DFT results

Q: What does PBEsol on HSE06 geometries give for the F-Zr pair (F(O)–Zr(Al)) in alpha-Al2O3 (charge -1, spin 1/2, about C1 symmetry, nucleus: F with 1 Al at 1.73 Å and 1 Zr at 2.11 Å, part of the defect, 2.11 Å from the atom with the most spin)?
A: The integrated spin magnetization in the atom's Voronoi volume is 0.066 electrons.

Task: estimate the PBE0-D3(BJ)/SMD//B3LYP-D4 with no outer waters result for the aqueous conversion of [Mn(C2H7O7P2)(H2O)4]⁺ (octahedral, sextet, ligand bound by 2 phosphoryl O, protonated at alcohol O and phosphoryl O ×3) to [Mn(C2H7O7P2)(H2O)5]⁺ (octahedral, sextet, ligand bound by 1 phosphoryl O, protonated at alcohol O and phosphoryl O ×3) (balanced by liquid water; ligand, in any protonation state: 1-hydroxyethane-1,1-diphosphonate) (remark: not checked against measurements).
Answer: change in standard Gibbs free energy at 25 °C 10.4 kJ mol⁻¹

Task: estimate the DD-PBE0 on HSE06 geometries result for the Si-Si pair (Si(Hf)–Si(Hf)) in ordered Hf0.5Zr0.5O2 (space group Pc, No. 7) (polar orthorhombic phase, Hf and Zr in alternate (001) planes, charge +1, spin 1/2, about C1 symmetry, nucleus: Zr with 7 O at 2.04 to 2.33 Å, 2.33 Å from the atom with the most spin) (remark: a lower, rearranged state exists; the isotropic part lacks core polarization).
Answer: anisotropic component (A∥ − A_iso)/2 of the ⁹¹Zr hyperfine tensor 0.36 MHz

Task: estimate the PBEsol ΔSCF on HSE06 geometries result for a Hf atom (bonded to 6 O at 2.00 to 2.33 Å; 2.2 Å from the defect's centre; at the interface) at an O vacancy (charge +2; 0.1 Å into the amorphous HfO2 from the interface) in a stack of non-crystalline HfO2 layer over a non-crystalline In3GaZn2O8 underlayer (remark: atoms' shifts narrowly missed their lab check; one small model of the interface; includes a wider rearrangement of the stack; atoms move off their sites; the frozen core made Hf's shifts 21% too large in test molecules).
Answer: Hf 4f XPS peak shift toward higher binding energy from the average position inside the amorphous HfO2 before the defect is introduced 0.22 eV, initial-state contribution to the Hf 4f core-level shift relative to the mean line position inside defect-free amorphous HfO2 0.21 eV and final-state relaxation component of the hafnium 4f photoemission shift from the average line inside the amorphous HfO2 before the defect is introduced 0.01 eV

Task: estimate the HISS result for an O interstitial in HfO2 (space group Pca2_1, No. 29) (spin-polarized, total moment 0 μB at charge state 0 and 1 μB at charge state -1) (remark: a lower electronic state was found; one charge is never the lowest (negative U); such values missed their lab check).
Answer: vertical photoionization energy for electron emission from charge state -1 6.84 eV and vertical emission energy for radiative hole capture at charge state -1 0.13 eV

Task: estimate the r²SCAN+rVV10//rev-vdW-DF2 result for the dissociation of adsorbed cyclo[C(CH3)(SiCl2)CHCHCHCH] into adsorbed cyclo[C(CH3)(SiCl)CHCHCHCH] and adsorbed Cl on the Si-terminated (210) surface of HfSi (cell axes ordered b < c < a) (remark: the same calculation in rev-vdW-DF2 missed its lab check).
Answer: energy barrier for the surface reaction from the adsorbed initial state 0.10 eV

Task: estimate the HSE06 result for a vacancy on the Ti sublattice in anatase TiO2 (space group I4_1/amd, No. 141) (μ_tot(q = 0) = 2 μB, μ_tot(q = -1) = 1 μB, q = -1 in a metastable atomic configuration) (remark: one charge is never the lowest (negative U)).
Answer: mass-weighted displacement ΔQ between charge states 0 and -1 3.58 amu^½ Å and largest single-atom relaxation between charge states 0 and -1 0.55 Å

Q: What does r²SCAN+rVV10 give for the reaction N-H* + SiH2(NMe2)2 → N-SiH2(NMe2)* + HNMe2 (first ligand exchange) on (0001) face of β-Si3N4 bearing 6.0 NH2 and 6.0 NH per 100 Å² (A_cell = 1.50 nm²)?
A: The zero-point correction to the barrier height measured from the adsorbed reactants is -0.06 eV, the ΔZPE (separated reactants → transition state) is -0.04 eV, the zero-point vibrational energy (ZPVE) correction to the adsorption energy prior to reaction is 0.02 eV and the zero-point vibrational energy (ZPVE) correction to the energy of reaction, from separated reactants to separated products is 0.00 eV.

Task: estimate the optB88-vdW//rev-vdW-DF2 result for AlI3 on Al/Cu-terminated η2-CuAl(001) (axis setting b < c < a) (remark: the same calculation in rev-vdW-DF2 missed its lab check on binding energies).
Answer: harmonic Gibbs free energy of adsorption at 10 Pa and 200 °C -1.26 eV, harmonic Gibbs free energy of adsorption at 10 Pa and 300 °C -0.99 eV and harmonic Gibbs free energy of adsorption at 10 Pa and 400 °C -0.73 eV

Q: What does ωB97X-D3(BJ) give for the transition state of the gas-phase ligand exchange InH2F + SiH4 → InH3 + SiH3F (singlet path)?
A: The bond-forming Si···F distance is 1.81 Å and the Mayer bond order (MBO) of the Si–F bond being formed is 0.62.

Task: estimate the harmonic transition-state theory on RPBE//rev-vdW-DF2 result for the reaction AlBrCl3* → AlCl3* + Br* on Al-terminated D023-ZrAl3(110) (remark: no saddle, as the path falls straight to the products; a reactant or product has no intact minimum).
Answer: log10 of the reverse rate coefficient in s⁻¹ per surface site at 300 °C, for unit coverages of the reacting species 6.2

Task: estimate the HSE06 on r²SCAN geometries result for an O atom (bonded to 1 In and 2 Ga; 3.82 Å from the defect) at interstitial H (charge -1; as H on metal; nearest metals Ga at 1.5 Å, Ga at 2.3 Å, Ga at 2.9 Å, Ga at 3.3 Å and In at 3.4 Å) in a-In-Ga-O (cation ratio In:Ga = 1:5) (remark: such values missed their lab check; a learned potential made the glass; usually not the lowest form at this charge).
Answer: nuclear quadrupole coupling constant C_Q of ¹⁷O 6.20 MHz